Simulation summary

| Formula | Space group | Functional | Average electron effective mass [m₀] | experiment |
|---|---|---|---|---|
| tetragonal B2NP | No. 115 | optB88-vdW | 0.34 | - |
| orthorhombic BaI2 | Pnma | DFT-LDA | 0.52 | - |
| zircon-type lutetium vanadate | - | GGA-PBEsol | 1.09 | - |
| rocksalt muriate of potash | - | GGA-PBE | 0.45 | electron mass 0.922 m_e (polaron mass, low temperature, cyclotron resonance) |